Calculated properties

- bare Mo(110), C atom (in C2H5S; bonded to 3 H and C) of the adsorbed product of the step EtSH → SEt* + H* (EtSH dissociates at a bond to H), coverage 0.89 per nm²: RPBE ΔSCF on r2SCAN+rVV10 geometries (remark: its lab check passed, but had no case like this; the product may have lower forms) C 1s core-electron binding energy (CEBE) from E_F on a scale anchored to one measured line 285.19 eV